We ran MACE-MPA-0 (machine-learned potential) on trigonal Cd4S2SeTe in P3m1 and found that its lowest optical phonon at the zone centre (negative if imaginary) is 26.22 cm⁻¹.